{"compound": "C15 Mo2Zr", "system": "+0.8% (001) biaxial strain", "method": "EAM (force field)", "remark": "without LO-TO splitting", "highest optical phonon frequency at Γ [cm^-1]": 306}